{"compound": "PdSnSe₄", "space_group": "P2/m", "system": "freestanding sheet, 2-layer", "method": "r²SCAN+D3(BJ)", "electron affinity χ [eV]": 5.18}
{"compound": "(100) Mg₂CdS₂Se surface", "space_group": "Cmc2₁", "system": "d_slab = 6.2 Å", "method": "HISS", "electron affinity χ [eV]": 2.95}
{"compound": "In2Al3P4Sb", "space_group": "Cm", "system": "(010) surface, 4.1 Å film", "method": "HISS", "electron affinity χ [eV]": 3.42}
{"compound": "Pb2CdSe2Te", "space_group": "Immm", "system": "(010) surface, 9.1 Å film", "method": "MS-B86bl", "electron affinity χ [eV]": 3.80}